CuGa2AsTe2 (I-4m2)
functional: the study of doping limits (r2SCAN+rVV10, against HSE06's band edges)
n-type Fermi-level pinning position below the conduction band edge: 0.39 eV
p-type pinning energy relative to the VBM: -0.37 eV

monoclinic ordered Mg0.25Zn0.75O (Cm, monoclinic)
functional: the study of doping limits (r2SCAN+rVV10, against HSE06's band edges)
n-type Fermi-level pinning position below the conduction band edge: -1.54 eV
p-type pinning energy relative to the VBM: 0.11 eV

rhombohedral ordered Hg0.2Cd0.8S (R3m, rhombohedral)
functional: the study of doping limits (r2SCAN+rVV10, against HSE06's band edges)
n-type Fermi-level pinning position below the conduction band edge: -0.40 eV
p-type pinning energy relative to the VBM: 0.14 eV
larger of the n-type and p-type doping limits: 0.14 eV

cubic ordered Ge0.125Si0.875 (P-43m, cubic)
functional: the study of doping limits (r2SCAN, against HSE06's band edges)
n-type Fermi-level pinning position below the conduction band edge: -1.38 eV
p-type pinning energy relative to the VBM: -1.45 eV

rhombohedral Cu3STaTe3 (R3m, rhombohedral)
functional: the study of doping limits (r2SCAN+rVV10, against HSE06's band edges)
n-type Fermi-level pinning position below the conduction band edge: 0.49 eV
p-type pinning energy relative to the VBM: -0.32 eV

tetragonal ordered Mg0.5Hg0.5S (P-4m2, tetragonal)
functional: the study of doping limits (r2SCAN, against HSE06's band edges)
n-type Fermi-level pinning position below the conduction band edge: -0.25 eV
p-type pinning energy relative to the VBM: 0.47 eV

monoclinic N3PSi (P21, monoclinic)
functional: the study of doping limits (r2SCAN, against HSE06's band edges)
n-type Fermi-level pinning position below the conduction band edge: 2.30 eV
p-type pinning energy relative to the VBM: 2.00 eV

Ca3MoO6 (R-3)
functional: the study of doping limits (r2SCAN, against HSE06's band edges)
n-type Fermi-level pinning position below the conduction band edge: -0.48 eV
p-type pinning energy relative to the VBM: 1.51 eV

orthorhombic Sr2Si (Pnma)
functional: the study of doping limits (r2SCAN, against HSE06's band edges)
n-type Fermi-level pinning position below the conduction band edge: -0.70 eV
p-type pinning energy relative to the VBM: -0.02 eV
lower of the n-type and p-type doping limits: -0.70 eV

triclinic P2PtSi3 (P1, triclinic)
functional: the study of doping limits (r2SCAN, against HSE06's band edges)
n-type Fermi-level pinning position below the conduction band edge: -0.41 eV
p-type pinning energy relative to the VBM: 0.34 eV

orthorhombic ordered MgTe0.75Se0.25 (Pmn21, orthorhombic)
functional: the study of doping limits (r2SCAN+rVV10, against HSE06's band edges)
n-type Fermi-level pinning position below the conduction band edge: -0.17 eV

orthorhombic Mg2Se4Sn (Pnma, orthorhombic)
functional: the study of doping limits (r2SCAN+rVV10, against HSE06's band edges)
n-type Fermi-level pinning position below the conduction band edge: 0.32 eV
p-type pinning energy relative to the VBM: 0.58 eV
lower of the n-type and p-type doping limits: 0.32 eV